Simulation summary

MACE-MPA-0 (machine-learned potential) predicts that substitutional Mg on the Cu site in CuNa5O2S [P4/mmm] (on 1 of 4 sublattice sites) has a substitution energy of -0.73 eV.